Simulation summary

Compound & Symmetry & Case & Functional & Remark & γ_surf [J m-2] \\
\hline
Ba10Bi7Nb3O30 & No. 2 & (133) surface & r²SCAN+rVV10 & perhaps lowered by a distortion & 0.74 \\